Calculated properties

| crystal | system | theory | density of states within about 0.2 eV of the Fermi energy [states/eV per atom] |
|---|---|---|---|
| In4AuNi2 | (10-11)-cut slab, ~7 Å thick, indexed on the ordered crystal's axes | WC | 0.589 |